formula  symmetry  theory  result
rhombohedral Cu₃AuS₂  #166  r²SCAN+SOC  valence spin splitting 0.00 meV; valence spin splitting coefficient α 0.00 eV Å; conduction spin splitting 0.00 meV; conduction spin splitting coefficient α 0.00 eV Å
orthorhombic ScCo₂CP  #63  r2SCAN  field gradient Vzz (Sc) 3.05 ×10²¹ V/m²; field gradient's asymmetry (Sc) 0.13; quadrupole coupling size (Sc) 16.2 MHz; highest NQR line (Sc) 3.47 MHz; field gradient Vzz (Co) -2.19 ×10²¹ V/m²; field gradient's asymmetry (Co) 0.95
triclinic FeTiF₆  #2  r²SCAN+U  energy of formation -3.24 eV/atom
NiAs-type platinum monobismuthide  -  r2SCAN  states at the Fermi level 0.44 per eV per atom
hexagonal HfTiAsP  #187  r2SCAN  plasma frequency 2.55 eV; rms Fermi velocity 3.67 ×10⁵ m/s; resistivity times mean free path 30.1 ×10⁻¹⁶ Ω m²; lowest plasma frequency 1.92 eV; highest plasma frequency 2.82 eV; resistivity times mean free path along best axis 25.7 ×10⁻¹⁶ Ω m²
hexagonal Y₆PdGe₂  #189  r2SCAN  mean Bader basin volume (Y) 19.8 Å³; mean Bader basin volume (Pd) 38.6 Å³; mean Bader basin volume (Ge) 37.5 Å³
ammineite (Cu(NH₃)₂Cl₂)  -  r²SCAN+U+rVV10  quadrupole coupling size (N) 2.06 MHz; highest NQR line (N) 1.55 MHz
trigonal Ba₃SrRe₂N₆  #164  r2SCAN  quadrupole coupling size (Re) 3184 MHz; highest NQR line (Re) 955 MHz; field gradient Vzz (N) 6.57 ×10²¹ V/m²; field gradient's asymmetry (N) 0.54; quadrupole coupling size (N) 3.25 MHz; highest NQR line (N) 2.87 MHz
triclinic C₁₅H₁₅F₃N₄O₂  #2  HSE06  calculated least direct gap 3.37 eV; calculated band gap with spin-orbit coupling 3.35 eV
monoclinic Cu₃OF₅  #7  HSE06  calculated band gap 2.09 eV
tetragonal La₂Bi₂TeSe  #99  r²SCAN+rVV10  absorption of a small sphere in water (400 to 700 nm) 18 μm²/μm³; absorption of a small sphere in water (700 to 1350 nm) 10 μm²/μm³
LaMg3Bi3  R-3  r²SCAN+rVV10  gap slope with pressure -11.9 meV/GPa; calculated gap slope with log volume 0.44 eV; hydrostatic bulk modulus 36.8 GPa